Q: What does r2SCAN + spin-orbit coupling give for Pt₂YSi₂ (No. 139) (r2SCAN-relaxed structure)?
A: The (ρ₀λ)_a, constant mean free path is 13.5 ×10⁻¹⁶ Ω m², the resistivity–mean free path product for transport along c, constant-λ approximation is 10.1 ×10⁻¹⁶ Ω m² and the resistivity times electron mean free path (same λ for all states, from the directional mean of the conductivity) is 12.1 ×10⁻¹⁶ Ω m².